Compound; Symmetry; Case; Theory; Remark; Result; expt.
Ti8NbC; R-3m; -; r2SCAN; -; volume per atom 16.3 Å3/atom; -
GaGeO3(OH); Pmc21; spin polarization neglected; r2SCAN; -; "density 5.37 g/cm3; E_coh per atom 4.65 eV per atom"; -
ReGeAs; P21/m; -; r2SCAN; -; "E_coh per atom 4.80 eV per atom; N(EF) 0.20 per eV per atom"; -
MoSi2N4; P63/mmc; -; PBE; -; formation energy per atom -0.91 eV per atom; -
Sc2CrBe3; P63/mmc; -; r2SCAN; -; "density 3.29 g/cm3; energy relative to the most stable decomposition products 176 meV per atom; E_coh per atom 3.82 eV per atom; N(EF) 0.54 per eV per atom"; -
ε-molybdenum(VI) oxide; -; -; r2SCAN+rVV10; -; "density 4.84 g/cm3; energy relative to the most stable decomposition products 24 meV per atom; E_coh per atom 5.71 eV per atom"; "MoO3 (Pnma): density 4.696 g/cm³ (299 K); MoO3 (orthorhombic, Pnma): cohesive energy 2136 kJ/mol (atomization energy at 0 K)"
Li4Ni3FeO8; C2/m; -; r2SCAN; -; "density 4.73 g/cm3; energy relative to the most stable decomposition products 21 meV per atom; E_coh per atom 4.60 eV per atom; N(EF) 0.06 per eV per atom"; -
Y2ScO3Cl3; Cmme; -; r2SCAN+D4; -; volume per atom 16.6 Å3/atom; -
Fe4V3O13; R3m; -; r2SCAN+U; -; net magnetization 0.05 μ_B/atom; -
ordered TlIn0.5Ga0.5Te2; I-42m; -; r2SCAN; -; "density 6.94 g/cm3; energy relative to the most stable decomposition products 2 meV per atom"; -
BiCd4O(BO3)3; Cm; -; PBE; -; theoretical smallest direct band-gap energy Eg,dir 2.68 eV; -
CaReO3; R-3c; -; BEEF-vdW; -; net magnetization 0.00 μ_B/atom; -
Be3Sc2F12; Pbcn; -; PBE0; -; theoretical E_gap 10.24 eV; -
YFe4B4; P42/n; -; r2SCAN; -; volume per atom 10.5 Å3/atom; -
NaMn4O8; C2/m; -; r2SCAN+U; the magnetic order is undecided; net magnetization 0.38 μ_B/atom; -
double perovskite Ba2ScNbO6; Fm-3m; -; the RPA on formation and cohesion (on PBEsol's orbitals); -; ACFDT-RPA formation energy -3.37 eV per atom; -
USeS; P4/nmm; -; r2SCAN; -; formation energy per atom -1.64 eV per atom; -
Ca4PbO5; R-3m; -; r2SCAN; -; net magnetization 0.00 μ_B/atom; -
Fe2OF3; C2/m; transition: Curie; r2SCAN+U fit to orders, mean field; -; mean-field TC from exchange constants fitted to the energies of magnetic configurations 486 K; -
Li2AuIn; F-43m; -; PBE; -; net magnetization 0.00 μ_B/atom; -
RbBeP; Pnma; -; r2SCAN+rVV10; -; "density 2.87 g/cm3; energy relative to the most stable decomposition products -110 meV per atom; E_coh per atom 3.35 eV per atom"; -
CuFe3O6; R3; transition: Curie; r2SCAN linear response, Monte Carlo; -; Curie temperature from linear-response exchange parameters 991 K; -
CaMgAl; Cmcm; -; r2SCAN; -; "density 2.08 g/cm3; energy relative to the most stable decomposition products 34 meV per atom; E_coh per atom 2.68 eV per atom; N(EF) 0.53 per eV per atom"; -
Fe3Ni20B6; Fm-3m; -; r2SCAN; the magnetic order is undecided; "highest magnetic moment on any atom 3.38 Bohr magnetons; net magnetization 0.61 T; unsigned degree of spin polarisation at EF 16 %"; -